[GGA-PBEsol] AlGaMgO₄ [R3m]: average volume per atom = 10 Å^3/atom